Calculated properties

tmeda adsorbed on Si-terminated NiSi2(111), tmeda: tetramethylethylenediamine by rev-vdW-DF2 => change in zero-point energy upon adsorption 0.1 eV, net atoms-in-molecules (AIM) charge of the adsorbate 0.01 e, Δφ on adsorption at 1.15 nm² per adsorbate -1.86 eV, maximum harmonic vibrational wavenumber of the adsorbate 3035 cm⁻¹